tetrataenite (NiFe), neutral B at an interstitial site, supercell size: 32 atoms, chemical potential limit: Fe-rich
functional: MACE-MPA-0 (machine-learned potential)
formation enthalpy: 0.5 eV

AgInTe2 (space group I-42d), neutral Te-on-In antisite, 32-atom cell, from the pure elements
functional: r2SCAN+D4
remark: doubtful: it includes the strain energy of another functional's geometry
formation enthalpy: 2.8 eV

LaAl₂Ge₂ (space group P3̄m1, No. 164), neutral Ge on the Al site, referenced to the elemental phases, 45 atoms per supercell, biaxial ε_∥ = -1.5% in (0001)
functional: DFT-PBEsol
formation enthalpy: 0.7 eV

ZnN4H8Br2 (space group C2/m), neutral N-on-Br antisite, 30-atom cell, from the pure elements
functional: DFT (LDA)
remark: doubtful: it includes the strain energy of another functional's geometry
formation enthalpy: 6.3 eV

CdZn₂S₂Se (space group Imm2, No. 44), neutral Cd on the Zn site (next to 4 S), 30-atom cell, μ_i = μ_i(pure element)
functional: DFT-PBEsol
formation enthalpy: 0.4 eV

HfZr2TiO8 (space group P-42m), neutral Ti-on-Zr antisite, 24-atom cell, from the pure elements
functional: SevenNet-l3i5 (machine-learned potential)
formation enthalpy: 1.6 eV

Sc3InAlN5 (space group R3m), neutral Al-on-Sc antisite (site 3 of 3), 30-atom cell, from the pure elements
functional: DFT-PBE
formation enthalpy: 2.1 eV

GeS₂ (space group I4̄2d, No. 122), neutral S on the Ge site, supercell size: 24 atoms, chemical potential limit: Ge-rich
functional: RPBE
remark: doubtful: it includes the strain energy of another functional's geometry
formation enthalpy: 3.9 eV

Ti₃MoSi₈ (space group Imm2, No. 44), neutral vacancy on the Ti sublattice (site 2 of 2), 36-atom cell, μ_i = μ_i(pure element)
functional: DFT-r2SCAN
remark: doubtful: it includes the strain energy of another functional's geometry
formation enthalpy: 2.4 eV

ordered InGa₀.₅Al₀.₅O₃ (space group P6̄m2, No. 187), neutral vacancy on the O sublattice (next to 1 Al), 30-atom cell, μ_i = μ_i(pure element)
functional: DFT (LDA)
remark: doubtful: it includes the strain energy of another functional's geometry
formation enthalpy: 5.2 eV

Zr₃CN₂ (space group P3̄m1, No. 164), neutral vacancy on the N sublattice, 24-atom cell, μ_i = μ_i(pure element)
functional: DFT-PBEsol
formation enthalpy: 3.5 eV

K₄IrO₄ (space group I4/m, No. 87), neutral vacancy on the O sublattice, 36-atom cell, μ_i = μ_i(pure element)
functional: DFT (LDA)
remark: doubtful: it includes the strain energy of another functional's geometry
formation enthalpy: 4.2 eV

BiSbS3 (space group C2), neutral S vacancy (next to 1 Bi and 1 Sb), 30-atom cell, from the pure elements
functional: DFT (LDA)
remark: doubtful: it includes the strain energy of another functional's geometry
formation enthalpy: 0.9 eV

Co₄NiSi₁₀ (space group P1̄, No. 2), neutral vacancy on the Si sublattice (site 5 of 5), 30-atom cell, μ_i = μ_i(pure element)
functional: DFT-PBE
formation enthalpy: 2.2 eV

Hf₃InN₄ (space group Pm3̄m, No. 221), neutral vacancy on the Hf sublattice, 32-atom cell, μ_i = μ_i(pure element)
functional: DFT (LDA)
remark: doubtful: it includes the strain energy of another functional's geometry
formation enthalpy: 2.7 eV

BiSb₃Te₆ (space group Cm, No. 8), neutral Te on the Sb site (site 2 of 3), 30-atom cell, μ_i = μ_i(pure element)
functional: PBE+D3(BJ)
formation enthalpy: 0.7 eV

TiTaAl₆ (space group Cmmm, No. 65), neutral Ti on the Al site (site 3 of 3), biaxial ε_∥ = +1.5% on (001) ≡ {110}_tet, 32 atoms/cell, μ_i from the pure elements
functional: DFT (LDA)
formation enthalpy: 0.4 eV

ordered Hf₀.₂₅Zr₀.₇₅O₂ (space group Amm2, No. 38), neutral Hf on the Zr site (site 2 of 2), 24-atom cell, μ_i = μ_i(pure element)
functional: DFT (LDA)
remark: doubtful: it includes the strain energy of another functional's geometry
formation enthalpy: -0.3 eV

HfTiCO (space group R3m, No. 160), neutral vacancy on the Hf sublattice, 28-atom cell, μ_i = μ_i(pure element)
functional: PET-OMat-S (machine-learned potential)
formation enthalpy: 2.7 eV

Cd₃S₂Se (space group P3m1, No. 156), neutral vacancy on the Se sublattice (site 1 of 2), 36-atom cell, μ_i = μ_i(pure element)
functional: PET-OMAD-S (machine-learned potential)
formation enthalpy: 2.6 eV

Li₃BS₃ (space group Pnma, No. 62), neutral vacancy on the Li sublattice (site 2 of 2), 28-atom cell, μ_i = μ_i(pure element)
functional: PET-OMat-S (machine-learned potential)
formation enthalpy: 2.8 eV

CaF₂ (space group Pnma, No. 62), neutral vacancy on the F sublattice (3-fold site), supercell size: 24 atoms, chemical potential limit: Ca-rich
functional: DFT-PBE
remark: doubtful: it includes the strain energy of another functional's geometry
formation enthalpy: 0.8 eV

Ca₆N₂SbAs (space group Fm3̄m, No. 225), neutral interstitial Ca, 30-atom cell, μ_i = μ_i(pure element)
functional: MACE-MPA-0+D3(BJ) (machine-learned potential)
formation enthalpy: 2.2 eV

LaB₄C₂ (space group Amm2, No. 38), neutral vacancy on the B sublattice (5-fold site), 28-atom cell, μ_i = μ_i(pure element)
functional: PET-OMat-S (machine-learned potential)
formation enthalpy: 0.6 eV